First-principles data

At the HISS level, a single F-for-O substitution in an amorphous InGaZnO4 model obtained by cooling at 270 K ps⁻¹ (E_F = E_CBM, μ referenced to ½F2 and ½O2) (remark: a learned potential made the glass; not checked against measurements; some of its traps are shallow in r2SCAN, and may ionise in a larger cell) shows a standard deviation of the defect formation energy across sites (q = -1) of 0.50 eV. At the HSE level, nitrogen incorporated in place of oxygen in an amorphous oxide of In, Ga and Zn in the atomic ratio 2:1:1 (E_F = E_CBM, μ referenced to ½N2 and ½O2) (remark: a learned potential made the glass; not checked against measurements, and a related check on crystals missed) shows a standard deviation of the defect formation energy across sites (q = +1) of 0.42 eV and a standard deviation of the defect formation energy across sites (q = -1) of 0.26 eV.